- wurtzite GaN with 8.33% Ca and 8.33% Zr on the cation sublattice, (0001) growth plane, 0% biaxial strain, one quasi-random Ga40Ca4Zr4N48 simulation cell, free of domain walls: r2SCAN+rVV10 (remark: not checked against measurements) elastic constant C11 296 GPa, elastic constant C12 134 GPa, elastic constant C13 110 GPa, elastic constant C33 296 GPa, elastic constant C44 78 GPa
- Pca2₁ Hf0.5Zr0.5O2 with 6.25% Y on cation sites, compensated by vacancies on 1.56% of O sites, (001) film with ε_xx = ε_yy = +3% in the film plane, one quasirandom Hf15Zr15Y2O63 supercell, monodomain, index 1 for the long axis, index 3 for the polarization direction relative to fluorite: DFT-PBEsol (remark: not checked against measurements) elastic constant C11 151 GPa, elastic constant C22 317 GPa, elastic constant C33 312 GPa, elastic constant C23 94 GPa, elastic constant C13 47 GPa, elastic constant C12 29 GPa
- wurtzite Al0.75Sc0.25N with Hf on 6.25% of the cation sites and compensating vacancies on 2.08% of the cation sites, (0001) film at -1% biaxial strain, one quasi-random Al32Sc12Hf3N48 cell, single domain: DFT-r2SCAN (remark: not checked against measurements) elastic constant C11 314 GPa, elastic constant C12 159 GPa, elastic constant C13 127 GPa, elastic constant C33 232 GPa, elastic constant C44 100 GPa
- wurtzite AlN with 12.5% Zn and 12.5% Sn on the cation sublattice, cell and ions relaxed to zero stress, one Al36Zn6Sn6N48 SQS cell, single ferroelectric domain: DFT-HSE06 (remark: not checked against measurements) elastic constant C11 356 GPa, elastic constant C12 132 GPa, elastic constant C13 104 GPa, elastic constant C33 341 GPa, elastic constant C44 101 GPa
- wurtzite GaN alloyed with Sc at 58.3% of the cation sites, cell and ions relaxed to zero stress, one Sc28Ga20N48 SQS cell, single ferroelectric domain: DFT-r2SCAN (remark: not checked against measurements) elastic constant C11 259 GPa, elastic constant C12 154 GPa, elastic constant C13 130 GPa, elastic constant C33 112 GPa, elastic constant C44 93 GPa
- Pca2₁ ZrO2 with 6.25% Ca on cation sites, compensated by vacancies on 3.12% of O sites, 0 GPa, Zr30Ca2O62 quasirandom supercell, single configuration, single domain, 1-axis on the long axis, 3-axis on the polarization vector as defined from cubic fluorite: r2SCAN+rVV10 (remark: not checked against measurements; the polar phase is strongly distorted) elastic constant C11 321 GPa, elastic constant C22 411 GPa, elastic constant C33 406 GPa, elastic constant C23 137 GPa, elastic constant C13 109 GPa, elastic constant C12 133 GPa
- polar orthorhombic (Pca21) Hf0.5Zr0.5O2 with Ca on 9.38% of the cation sites and compensating vacancies on 4.69% of the O sites, stress-free, one quasi-random Zr15Hf14Ca3O61 cell, single domain, axis 1 the long one and 3 along the polarization as counted from fluorite: DFT-PBEsol (remark: not checked against measurements; a more distorted form of the stress-free polar phase is lower) elastic constant C11 301 GPa, elastic constant C22 336 GPa, elastic constant C33 357 GPa, elastic constant C23 124 GPa, elastic constant C13 112 GPa, elastic constant C12 138 GPa
- wurtzite GaN alloyed with Sc at 8.33% of the cation sites, (0001) growth plane, +1% biaxial strain, one quasi-random Ga44Sc4N48 simulation cell, free of domain walls: DFT-r2SCAN (remark: not checked against measurements) elastic constant C11 321 GPa, elastic constant C12 121 GPa, elastic constant C13 100 GPa, elastic constant C33 330 GPa, elastic constant C44 93 GPa